Calculated properties

* monoclinic WTiO₄ (P2₁/c), +1% uniaxial strain along [100]: PET-OMat-S (machine-learned potential) V/N 11.6 Å³ per atom